unsupported (011) nanosheet comprising 8 cationic layers of orthorhombic Pca21-Hf0.5Zr0.5O2, c polar axis, Hf and Zr ordered in alternate planes, -3% biaxial in-plane strain, 1 pairs of OH⁻ (positive face) and H⁺ (negative face) per 35 Å² cell | r2SCAN+rVV10 (remark: not checked against measurements; it may have no barrier to the lower form; only metastable) | interlayer relaxation between cation layers 4 and 5 relative to the bulk (numbered from the positive polar surface) 3.1 % | interlayer relaxation between cation layers 5 and 6 relative to the bulk (numbered from the positive polar surface) -0.7 % | interlayer relaxation between cation layers 6 and 7 relative to the bulk (numbered from the positive polar surface) 14.5 %